Computed values

At the DFT (r2SCAN) level, Cu2AgP6 in P21/c shows a formation energy of -0.12 eV/atom.